With r²SCAN+rVV10, we obtain for the reaction [C5HF6O2]* + HfCl4 → Cl* + [C5HF6O2]HfCl3* at a full inhibitor layer of hexafluoroacetylacetone (enol) (bound by Hhfac → C5HO2F6* + ½ H2; 2.5 per nm²) on bare Ru(0001) (1.57 nm² cell) (remark: not checked against measurements; from a constrained structure, not a true saddle; the top may be a constrained point on the way into the layer) an ETS − E(separated reactants) of 0.24 eV.
Calculations on the reaction Si(CH3)(OC(CH3)(CHC(CH3)(O)))* → acac* + SiCH3* on Co(0001) (acac: acetylacetonate) with RPBE//rev-vdW-DF2 yield an activation barrier relative to the adsorbed reactant of 0.62 eV.